[r2SCAN meta-GGA] TiNiAl6 in C2, -2.4% uniaxial strain along [100]: d_max from Al to its first coordination shell = 2.873 angstrom, avg. transverse strain εT = 0.622 %
[HSE06 hybrid DFT] Al₄BaO₇ in C2/c, under uniaxial strain of +3.6% in the [001] direction: d_max from Al to its first coordination shell = 1.825 angstrom, avg. transverse strain εT = -0.838 %
[r2SCAN meta-GGA] Al₂GaCo in Cmcm, biaxially strained by -3% in the (010) plane: d_max from Al to its first coordination shell = 2.397 angstrom, relative change in the (010) interplanar spacing = 2.250 %
[HSE06 hybrid DFT] CuAgAl2Te4 in P1, +1% biaxial strain in the (001) plane: d_max from Al to its first coordination shell = 2.827 angstrom, relative change in the (001) interplanar spacing = -0.740 %
[r2SCAN meta-GGA] AgAlMo₈Nb₄Ti₂ in C2/m, under uniaxial strain of +1.6% in the [100] direction: d_max from Al to its first coordination shell = 2.792 angstrom, avg. transverse strain εT = -0.489 %
[GGA-PBEsol] Fe3Al2 in Fdd2, -0.8% biaxial strain in the (010) plane: d_max from Al to its first coordination shell = 3.003 angstrom, relative change in the (010) interplanar spacing = 0.564 %
[r2SCAN meta-GGA] Al₆CuRu₂ in C2/m, under uniaxial strain of +2.4% in the [100] direction: d_max from Al to its first coordination shell = 3.140 angstrom, avg. transverse strain εT = -0.735 %
[HSE06 hybrid DFT] AlGa₃In₂As₆ in C222, biaxially strained by -1.5% in the (001) plane: d_max from Al to its first coordination shell = 2.455 angstrom, relative change in the (001) interplanar spacing = 1.443 %
[r2SCAN meta-GGA] Ga₅AlCu₂La₂ in Amm2, under uniaxial strain of +1.2% in the [001] direction: d_max from Al to its first coordination shell = 2.667 angstrom, avg. transverse strain εT = -0.409 %
[r2SCAN meta-GGA] Al₅Zn₂Ti in C2/m, biaxially strained by +1% in the (010) plane: d_max from Al to its first coordination shell = 3.117 angstrom, relative change in the (010) interplanar spacing = -0.557 %
[r2SCAN meta-GGA] Ga7AlN8 in Cm, at 6 GPa: d_max from Al to its first coordination shell = 1.889 angstrom, relative change in volume ΔV/V0 = -2.808 %
[HSE06 hybrid DFT] CrAlCa₂F₁₀ in P1̄, at 3 GPa: d_max from Al to its first coordination shell = 1.853 angstrom, relative change in volume ΔV/V0 = -4.660 %
[r2SCAN meta-GGA] AlGa₂P₃ in Cm, biaxially strained by +2% in the (010) plane: d_max from Al to its first coordination shell = 2.412 angstrom, relative change in the (010) interplanar spacing = -0.997 %
[r2SCAN meta-GGA] β-Mn-type Al₂Mo₃C (remark: doubtful: a reported test of magnetic order or of stability may not show what is said of it): d_max from Al to its first coordination shell = 2.911 angstrom
[r2SCAN meta-GGA] AlW₅Ti₆ in Immm: d_max from Al to its first coordination shell = 3.186 angstrom
[r2SCAN meta-GGA] AlIn₄P₄Sb in Imm2, biaxially strained by -1.5% in the (001) plane: d_max from Al to its first coordination shell = 2.415 angstrom, relative change in the (001) interplanar spacing = 1.606 %